DFT results

* sphalerite-type CdTe, Ge_{Cd}, charge +2, atom: Cd with 4 Te at 2.81 to 2.98 Å, 4.7 Å from the defect: HSE06 ΔSCF on r²SCAN geometries (remark: such values missed their lab check, which had only other elements) core-level Cd 3d binding-energy shift (relative to the perfect crystal) 0.59 eV